Simulation summary

Compound; Case; Functional; Remark; Result
rhombohedral (R3m) InGaZnO4 in which 6.25% of the Zn is replaced by Hf ([Hf] = 7.7×10²⁰ cm⁻³); crystal with separate Ga and Zn layers, neutral dopants in a periodic supercell, undoped r2SCAN lattice parameters, without SOC; LAK on r2SCAN geometries; the same calculation in HSE06 missed its lab check; "optical effective mass for E ∥ c (pure host, rigid bands, equal electron count) 0.604 m₀; rigid-band optical mass m*_opt perpendicular to c of the undoped crystal at matched electron density 0.456 m₀"
ZnO (P63mc) at a doping level of 2.6×10²¹ cm⁻³ (6.25% substitution of Zn by Zr); periodic charge-neutral doping, pristine r2SCAN lattice constants, SOC not included; DFT (r2SCAN); the same calculation in HSE06 missed its lab check; "optical effective mass for E ∥ c (pure host, rigid bands, equal electron count) 0.676 m₀; rigid-band optical mass m*_opt perpendicular to c of the undoped crystal at matched electron density 0.722 m₀"
Si3Ge:Bi (P-4m2, [Bi] = 2.5×10²⁰ cm⁻³, 0.694% of Si sites); ordered alloy, periodic array of neutral dopants, site beside 2 Si and 2 Ge, at the undoped r2SCAN lattice, site symmetry mm2, no spin-orbit coupling; LAK on r2SCAN geometries; "the same calculation in HSE06 missed its lab check; another form is close in energy, and other methods may prefer it"; "optical effective mass for E ∥ c (pure host, rigid bands, equal electron count) 0.359 m₀; rigid-band optical mass m*_opt perpendicular to c of the undoped crystal at matched electron density 0.515 m₀"
GaN (P63mc) at a doping level of 1.2×10²¹ cm⁻³ (2.78% substitution of Ga by Si); periodic charge-neutral doping, pristine r2SCAN lattice constants, SOC not included; TASK on r2SCAN geometries; the same calculation in HSE06 missed its lab check; "optical effective mass for E ∥ c (pure host, rigid bands, equal electron count) 0.409 m₀; rigid-band optical mass m*_opt perpendicular to c of the undoped crystal at matched electron density 0.465 m₀"
rhombohedral (R3m) InGaZnO4 in which 6.25% of the In is replaced by Sn ([Sn] = 7.7×10²⁰ cm⁻³); crystal with separate Ga and Zn layers, neutral dopants in a periodic supercell, undoped r2SCAN lattice parameters, without SOC; DFT (r2SCAN); the same calculation in HSE06 missed its lab check; "optical effective mass for E ∥ c (pure host, rigid bands, equal electron count) 0.395 m₀; rigid-band optical mass m*_opt perpendicular to c of the undoped crystal at matched electron density 0.389 m₀"
SnO2 (P42/mnm) with Sb on 4.17% of the Sn sites (1.1×10²¹ cm⁻³); periodic array of neutral dopants, at the undoped r2SCAN lattice, no spin-orbit coupling; TASK on r2SCAN geometries; the same calculation in HSE06 missed its lab check; "optical effective mass for E ∥ c (pure host, rigid bands, equal electron count) 0.366 m₀; rigid-band optical mass m*_opt perpendicular to c of the undoped crystal at matched electron density 0.442 m₀"
ZnO (P63mc) with Ta on 2.08% of the Zn sites (8.8×10²⁰ cm⁻³); periodic array of neutral dopants, at the undoped r2SCAN lattice, site symmetry 3m, no spin-orbit coupling; LAK on r2SCAN geometries; the same calculation in HSE06 missed its lab check; "optical effective mass for E ∥ c (pure host, rigid bands, equal electron count) 0.427 m₀; rigid-band optical mass m*_opt perpendicular to c of the undoped crystal at matched electron density 0.443 m₀"
InGaZnO4 (R3m) with Hf on 25% of the In sites (3.1×10²¹ cm⁻³); crystal with Ga and Zn in separate layers, periodic array of neutral dopants, at the undoped r2SCAN lattice, no spin-orbit coupling; DFT (r2SCAN); the same calculation in HSE06 missed its lab check; "optical effective mass for E ∥ c (pure host, rigid bands, equal electron count) 1.01 m₀; rigid-band optical mass m*_opt perpendicular to c of the undoped crystal at matched electron density 0.561 m₀"
4H-SiC (P63mc) with Sb on 1.56% of the C sites (7.6×10²⁰ cm⁻³); periodic array of neutral dopants, site beside 4 Si (hexagonal), at the undoped r2SCAN lattice, site symmetry 3m, no spin-orbit coupling; DFT (r2SCAN); "the same calculation in HSE06 missed its lab check; another form is close in energy, and other methods may prefer it"; "optical effective mass for E ∥ c (pure host, rigid bands, equal electron count) 0.556 m₀; rigid-band optical mass m*_opt perpendicular to c of the undoped crystal at matched electron density 0.375 m₀"
ZnO (P63mc) with La on 2.78% of the Zn sites (1.2×10²¹ cm⁻³); periodic array of neutral dopants, at the undoped r2SCAN lattice, no spin-orbit coupling; LAK on r2SCAN geometries; the same calculation in HSE06 missed its lab check; "optical effective mass for E ∥ c (pure host, rigid bands, equal electron count) 0.458 m₀; rigid-band optical mass m*_opt perpendicular to c of the undoped crystal at matched electron density 0.475 m₀"
silicon-doped R3m InGaZnO4 with a dopant concentration of 1.4×10²¹ cm⁻³ (11.1% of the zinc sites); crystal with separate Ga and Zn layers, neutral dopants in a periodic supercell, undoped r2SCAN lattice parameters, without SOC; TASK on r2SCAN geometries; the same calculation in HSE06 missed its lab check; "optical effective mass for E ∥ c (pure host, rigid bands, equal electron count) 1.08 m₀; rigid-band optical mass m*_opt perpendicular to c of the undoped crystal at matched electron density 0.531 m₀"
4H-SiC (P63mc) doped with nitrogen to 3.0×10²¹ cm⁻³ (6.25% of the carbon sites); neutral impurity under periodic boundary conditions, cubic-like (k) site surrounded by 4 Si, site-symmetry group 3m, cell held at the undoped r2SCAN lattice, without spin-orbit coupling; LAK on r2SCAN geometries; "the same calculation in HSE06 missed its lab check; another form is close in energy, and other methods may prefer it"; "optical effective mass for E ∥ c (pure host, rigid bands, equal electron count) 1.39 m₀; rigid-band optical mass m*_opt perpendicular to c of the undoped crystal at matched electron density 0.398 m₀"
P6₃mc phase of GaN with 1.39% of its gallium atoms replaced by germanium (6.1×10²⁰ cm⁻³); periodic charge-neutral doping, pristine r2SCAN lattice constants, SOC not included; DFT (r2SCAN); the same calculation in HSE06 missed its lab check; "optical effective mass for E ∥ c (pure host, rigid bands, equal electron count) 0.343 m₀; rigid-band optical mass m*_opt perpendicular to c of the undoped crystal at matched electron density 0.386 m₀"
Si3Ge:B (P-4m2, [B] = 2.5×10²⁰ cm⁻³, 0.694% of Si sites); ordered alloy, periodic array of neutral dopants, site beside 4 Si, at the undoped r2SCAN lattice, site symmetry -42m, no spin-orbit coupling; TASK on r2SCAN geometries; "the same calculation in HSE06 missed its lab check; another form is close in energy, and other methods may prefer it"; "m_opt,c of the pristine host under rigid-band hole doping to the same carrier concentration 0.284 m₀; optical effective mass perpendicular to the c axis of the undoped host in the rigid-band approximation at the same hole concentration 0.287 m₀"
2H-MoS2 (P63/mmc) with Ta on 12.5% of the Mo sites (2.3×10²¹ cm⁻³); bulk layered crystal, periodic array of neutral dopants, at the undoped r2SCAN+rVV10 lattice, no spin-orbit coupling; LAK on r2SCAN+rVV10 geometries; the same calculation in HSE06 missed its lab check; "m_opt,c of the pristine host under rigid-band hole doping to the same carrier concentration 1.14 m₀; optical effective mass perpendicular to the c axis of the undoped host in the rigid-band approximation at the same hole concentration 0.899 m₀"
Si3Ge:B (P-4m2, [B] = 3.8×10²⁰ cm⁻³, 3.12% of Ge sites); ordered alloy phase, periodic dopants in the neutral charge state, undoped r2SCAN lattice vectors, spin-orbit effects omitted; LAK on r2SCAN geometries; the same calculation in HSE06 missed its lab check; "m_opt,c of the pristine host under rigid-band hole doping to the same carrier concentration 0.338 m₀; optical effective mass perpendicular to the c axis of the undoped host in the rigid-band approximation at the same hole concentration 0.341 m₀"